r²SCAN+rVV10 run on bare monoclinic HfO2(-111), O atom (in C2F3O2; bonded to C, and to Hf of the surface; one of 2 alike) of reacted CF3COOH (split into C2F3O2 (on Hf) and H (on O)), coverage 0.76 per nm² (remark: other products may be lower) finished: bond length d(O-C) = 1.24 Å, bond length between adsorbate O and surface Hf = 2.20 Å, vertical offset Δz from the highest non-H atom of the pre-adsorption surface = 0.9 Å
HSE06 run on N vacancy near the interface of a SiO2 layer on the polar faces of Al0.25Ga0.75N, 3.2-Å depth in Al0.25Ga0.75N relative to interface 2, (000-1) (N-polar) Al0.25Ga0.75N face adjoining SiO2, bonded to 2 Al plus 2 Ga atoms (remark: one site in one model; includes a wider rearrangement of the stack; not converged with the cell's size; this method missed its lab check) finished: effective correlation energy U (negative for negative-U behavior), charge state +2 = 0.08 eV, effective correlation energy U (negative for negative-U behavior), charge state +1 = 2.28 eV, effective correlation energy U (negative for negative-U behavior), charge state 0 = 0.02 eV
r2SCAN run on 2H-WS2 (P63/mmc), interstitial H, net spin 0 μB at charge +1 and 1 μB at charge 0, in a metastable form at charge +1 (remark: one vibration describes it poorly; from an extrapolated curve; such values missed their lab check) finished: HR factor, q = 0, starting at the q = +1 geometry = 8.8
r²SCAN+rVV10 run on amorphous SiOₓ with x = 1.5 (modelled as Si44O66), one triplet O2 molecule, at one cell's bottleneck, in a ring of 7 Si and 5 O atoms, centred 1.99 Å from the nearest atom of the undisturbed glass, closest contact O to O 2.43 Å, at the transition state (remark: the glass is a bond-switching model; the search can miss sites where the gas takes an electron or reacts) finished: highest harmonic normal-mode frequency of the gas species with the glass network fixed = 1590 1/cm, harmonic wavenumber ν̃ of the 2nd highest guest mode in a rigid glass matrix = 290 1/cm, 3rd largest harmonic wavenumber of the guest species with the host immobilized = 250 1/cm, 4th highest harmonic vibrational wavenumber of the guest in the rigid glass = 190 1/cm, 5th highest harmonic vibrational wavenumber of the guest in the rigid glass = 150 1/cm
ωB97M-V//r²SCAN+rVV10 run on trisilylamine adsorbed on Si(110), with one H on each top Si atom, associative (non-dissociative) adsorption at 0.80 nm⁻² (remark: not checked against measurements) finished: adsorption energy (negative if bound) = -0.48 eV
ωB97M-V/SMD//B3LYP-D4 with no outer waters run on the aqueous equilibrium [Sc(H2PO4)(H2O)5]²⁺ + H2PO4⁻ ⇌ [Sc(H2PO4)2(H2O)4]⁺ + H2O, ligand, in any protonation state: phosphate (remark: this method missed its lab check; the method's mean absolute error on like measurements is 9.3 log units) finished: log10 of the stability constant at 25 °C = 9.7, ΔG°_rxn(25 °C) = -55.2 kJ mol⁻¹
HSE06 run on hafnium silicate (I4_1/amd, tetragonal), zinc incorporated on the hafnium sublattice (ZnHf), spin-polarized, total moment 1 μB at charge state -1 and 0 μB at charge state -2 (remark: one charge is never the lowest (negative U); such values missed their lab check) finished: free-to-bound emission linewidth at 0 K (electron capture in charge state -1) = 0.60 eV
RPBE on r²SCAN geometries run on NbSi2 (P6222), Cu migration by the interstitial mechanism (remark: not checked against measurements) finished: activation energy for migration in the [100] direction = 1.37 eV, migration energy for three-dimensional diffusion = 1.66 eV, dissolution energy of Cu at the rate-limiting saddle point (reference: bulk copper) = 3.60 eV
r²SCAN with HSE06 band edges run on ordered Hf0.5Zr0.5O2 (Cmmm, orthorhombic), rhodium incorporated on the hafnium sublattice (RhHf) (remark: less sure for a partly filled d or f shell; an unsure finite-size correction; the host's gap may be too narrow) finished: (-5/-3) defect level above the top of the valence band = 4.68 eV, (-5/-3) defect level below the bottom of the conduction band = 0.62 eV
DD-r²SCAN run on monoclinic zirconium dioxide (P2_1/c, monoclinic), selenium incorporated on the oxygen sublattice (SeO), O site surrounded by 3 Zr atoms averaging 2.09 Å away, m_tot(q = +1) = 1 μB, m_tot(q = 0) = 0 μB (remark: it has rearranged away from the named sites; one charge is never the lowest (negative U); the host also self-traps holes; such values missed their lab check) finished: photoluminescence linewidth at 0 K for recombination of a valence-band hole with the defect in charge state 0 = 0.46 eV
PBEsol run on clean Au(111), band of the rock of CH3 bonded to N (the 2nd highest in wavenumber of 4 such; one mode per cell) at the reacting site after the step SiMe3(NMe2) → SiMe3* + NMe2*, computational cell 1.2 nm² in area (remark: such values missed their lab check in r2SCAN+rVV10; the real surface's full reconstruction is left out; the product may have lower forms) finished: harmonic frequency ω = 1073 1/cm
r²SCAN + harmonic transition-state theory run on zirconium disilicide (Cmcm, orthorhombic), helium interstitial migration, along the fastest direction [001], He pressure of 1 bar, assuming a dilute solution and no compound formation (remark: not checked against measurements; reaching this path from the most stable site may cost more) finished: log10 permeability in atoms/(m·s) at 100 °C = -43.1, log10 permeability in atoms/(m·s) at 400 °C = -16.9, log10 permeability in atoms/(m·s) at 800 °C = -4.6
DD-r²SCAN run on 4H-SiC (P63mc), P on Si's site next to a vacancy of Si, on the hexagonal site of Si and the quasi-cubic site of Si, net spin 3 μB at charge 0 and 2 μB at charge -1, in a metastable form at charge 0 (remark: such values missed their lab check) finished: reorganization energy in charge state 0, from the optimized geometry of charge state -1 = 0.33 eV, HR factor, q = 0, starting at the q = -1 geometry = 4.9, effective phonon energy ħΩ in charge state 0, along the 0/-1 configuration coordinate = 58 meV, reorganization energy in charge state -1, from the optimized geometry of charge state 0 = 0.29 eV, HR factor, q = -1, starting at the q = 0 geometry = 4.3, effective phonon energy ħΩ in charge state -1, along the 0/-1 configuration coordinate = 57 meV
PBEsol run on Mg substituting for Si at the (131) twin boundary in C54 TiSi2, 1.37 solute atoms per square nanometre, a-axis shortest, c-axis longest (remark: not checked against measurements) finished: segregation energy from the same sort of site in bulk TiSi2 (negative if bound) at the most stable site = -0.74 eV
r2SCAN run on diffusion of the pair of substitutional Ta and a vacancy on Si sites along the Σ11 (113)[1-10] symmetric tilt grain boundary in fluorite NiSi2 (remark: not checked against measurements) finished: segregation energy relative to the same defect in bulk NiSi2 (negative = favourable) = -1.66 eV
LAK on r²SCAN geometries run on In-Ga-O in the amorphous phase (In:Ga at. ratio 1:2), Ga atom (bonded to 4 O; 3.49 Å from the defect) at interstitial H (charge -1; as a hydroxyl; nearest metals Ga at 2.5 Å, Ga at 2.6 Å, In at 2.6 Å, Ga at 2.8 Å and In at 2.8 Å) (remark: such values missed their lab check; a learned potential made the glass; metals trap two of the electrons, and in HSE06 such forms are almost never as stable as charge +1; includes a lasting rearrangement of the glass) finished: ⁷¹Ga quadrupolar coupling constant C_Q = 24.4 MHz
transition-state theory on rev-vdW-DF2//r²SCAN+rVV10 run on a-InGaZnO4 surface with an areal OH density of 6.9 × 10¹⁴ cm⁻², reaction O-H* + InMe2(dmp) → O-InMe(dmp)* + CH4 (first ligand exchange; dmp = 3-dimethylaminopropyl), simulation box cross-sectional area: 1.16 nm2 (remark: r2SCAN+rVV10 missed its lab check on barriers; one patch of a glass that a learned potential made) finished: log10(k_f/s⁻¹) at 100 °C starting from the adsorbed pre-reaction complex = 5.5, log10(k_f/s⁻¹) at 200 °C starting from the adsorbed pre-reaction complex = 6.9, log10(k_f/s⁻¹) at 300 °C starting from the adsorbed pre-reaction complex = 7.8, log10(k_f/s⁻¹) at 400 °C starting from the adsorbed pre-reaction complex = 8.4
r²SCAN+rVV10 run on β-Si3N4(0001) with NH2 at 6.0 × 10¹⁴ cm⁻² and NH at 6.0 × 10¹⁴ cm⁻², reaction N-Zr(NMe2)3* + N2H4 → N-Zr(NMe2)2(NHNH2)* + HNMe2 (co-reactant's ligand exchange; following N-H* + Zr(NMe2)4 → N-Zr(NMe2)3* + HNMe2; the grafted Zr is bonded to one NH and one NH2 of the surface), simulation box cross-sectional area: 1.50 nm2 (remark: this method missed its lab check on barriers) finished: E_a (from the adsorbed state) = 1.02 eV, transition-state energy relative to the separated reactants = 0.10 eV, back-reaction barrier from the surface-bound products = 0.41 eV
DD-r²SCAN run on alpha-Al2O3 (R-3c), Ca on Al's site next to Zr on Al's site, in its lowest form at each charge (remark: the supercell may bias an open shell's anisotropy; not checked against measurements) finished: dE_f/dε_∥ ((001) biaxial strain, tension positive, charge state +1, E_F = E_VBM) = -629 meV/%, lowest slope of formation energy vs. tensile strain among defect orientations, uniaxial stress along [100], charge +1, Fermi level at the valence band maximum = -254 meV/%, formation energy change per unit tensile strain under [100] uniaxial stress, highest value over orientations, q = +1, E_F at the valence band maximum = -202 meV/%
rev-vdW-DF2//r²SCAN+rVV10 run on hydroxylated α-cristobalite SiO2(101) (single silanols, 4.9 OH/nm²), reaction O-AlMe2* + glycol → O-AlMe(OCH2CH2OH)* + CH4 (co-reactant's ligand exchange; following O-H* + AlMe3 → O-AlMe2* + CH4; the grafted Al is bonded to one O and one OH of the surface), simulation box cross-sectional area: 1.63 nm2 (remark: not checked against measurements) finished: energy of the separated products relative to the separated reactants = -1.66 eV, reaction energy from separated reactants to separated products at the most favorable site found = -2.32 eV, E(adsorbed products before desorption) − E(separated reactants) = -1.78 eV, desorption energy of the gas-phase product = 0.12 eV
RPBE at r²SCAN's lattice run on aluminum nitride, beryllium-hafnium pair (BeAl–HfAl), C1 geometry, q = +1 finished: average distance between the defect Be atom and 3 neighboring N atoms = 1.706 Å
HSE06 ΔSCF run on HfO2/SiO2 on s-Si0.75Ge0.25(001) (pseudomorphic to Si), O atom (bonded to 2 Si at 1.63 to 1.64 Å with an angle of 143°; 4.3 Å from the defect's centre; 0.6 Å into the amorphous SiO2 from the Si0.75Ge0.25/SiO2 interface at the channel's upper face) at a Si vacancy with added H (charge 0; spin moment 1 μB; 2.7 Å into the Si0.75Ge0.25 from the Si0.75Ge0.25/SiO2 interface at the channel's upper face) in a stack (remark: atoms' shifts narrowly missed their lab check; one small model of the interface; the alloy is an ordered stand-in; the mean of any spin-split line) finished: O 1s core-level shift (CLS) referenced to the same atom in the defect-free cell = 0.01 eV
r²SCAN+rVV10 run on initially bare rutile GeO2(110) surface at HBr coverage of 1.9 nm⁻², periodic surface cell, 1.07 nm² in area (remark: from a provisional projection; sensitive to the slab's thickness) finished: average H–O ICOHP of added H bonded to 1 O = -8.81 eV, mean ICOBI per H–O bond, added H with 1 O neighbors = 0.72
PW6B95-D3(BJ)//ωB97X-D3(BJ) run on the gas-phase protolysis TaBr5 + HN(CH3)2 → Ta(N(CH3)2)Br4 + HBr (remark: the same calculation in ωB97M-V missed its lab check on transition metals' reaction enthalpies) finished: heat of reaction ΔH at 298 K = 4.1 kJ mol⁻¹